Calculated properties

Si-I, In–vacancy pair, charge 0, spin 1/2, about C2h symmetry, nucleus: Si with 4 Si at 2.36 to 2.38 Å, 3.93 Å from the atom with the most spin, mean of 2 alike by PBEsol on HSE06 geometries (remark: sensitive to the k-mesh) => local spin population from Voronoi analysis 0.012 electrons
4H-SiC, Fe-on-Si substitution, 4H polytype, charge +1, spin 3/2, on the hexagonal site of Si, about C3v symmetry, nucleus: Si with 4 C at 1.87 to 1.89 Å, 3.13 Å from the atom with the most spin, mean of 3 alike by r2SCAN on HSE06 geometries (remark: the ground state is unsure) => local spin population from Voronoi analysis 0.023 electrons
monoclinic HfO2 (space group P21/c), F on O's site next to N on O's site, charge -1, spin 1/2, on the O site with 4 Hf at a mean 2.20 Å and the O site with 3 Hf at a mean 2.08 Å, about C1 symmetry, nucleus: Hf with 7 O at 2.07 to 2.24 Å, 3.19 Å from the atom with the most spin by PBEsol on HSE06 geometries => local spin population from Voronoi analysis 0.149 electrons
β-Si3N4 (space group P63/m), C on Si's site next to O on N's site, charge 0, spin 1/2, on the N site with 3 Si at a mean 1.73 Å, about Cs symmetry, nucleus: C with 3 N at 1.44 to 1.46 Å, part of the defect and with the most spin by r2SCAN on HSE06 geometries => local spin population from Voronoi analysis 0.647 electrons